Simulation summary

Calculations on a lone N ad-atom on Fe(100) with transition-state theory on r2SCAN+rVV10 with RPBE's prefactor (remark: this method missed its lab check on barriers) yield a rate per path of hopping in the easiest direction (25 °C) of 7.1e-10 s⁻¹, a rate per path of hopping in the easiest direction (100 °C) of 1.9e-05 s⁻¹, a rate per path of hopping in the easiest direction (250 °C) of 2.2 s⁻¹ and a rate per path of hopping in the easiest direction (400 °C) of 1400 s⁻¹.